According to DFT (r2SCAN), interstitial Zn at the As core of the Frank partial of vacancy type in GaAs (F-43m) (Burgers vector 1/3⟨111⟩, line along ⟨110⟩, fault plane (111), lowest core structure found, one defect per 16.0 Å of line) (remark: not checked against measurements) has a transition level above the bulk valence band (+2/0, at the core) of 0.30 eV, a transition level above the bulk valence band (0/-2, at the core) of 0.73 eV and a transition level above the bulk valence band (+2/0, in the bulk) of 0.55 eV.